{"formula": "wurtzite GaN", "sg": "P63mc", "case": "interstitial Pt, charge +1, spin 1/2, about C1 symmetry, nucleus: Ga with 4 N at 1.89 to 2.05 Å and 1 Pt at 2.48 Å, 2.48 Å from the atom with the most spin", "xc": "r2SCAN on HSE06 geometries", "⁶⁹Ga quadrupole coupling constant [MHz]": -29.7, "Voronoi atomic spin population ρ [electrons]": 0.002}